formula  system  method  mean tantalum–carboxyl oxygen bond length [angstrom]  average Ta–N(amine) bond length [angstrom]  average Ta–N(ring) bond length [angstrom]  Ta–oxo bond length (avg.) [angstrom]  ⟨r(Ta–OOH)⟩ [angstrom]  total number of HBs donated to the outer solvating waters
aqueous [TaO(C6H8N3O2)(OH)2]  octahedral, singlet, ligand bound by 1 amine N, 1 carboxyl O and 1 ring N, protonated at ring N; ligand, in any protonation state: L-histidinate  B3LYP-D4/C-PCM with 12 explicit outer waters  2.098  2.275  2.423  1.781  1.954  2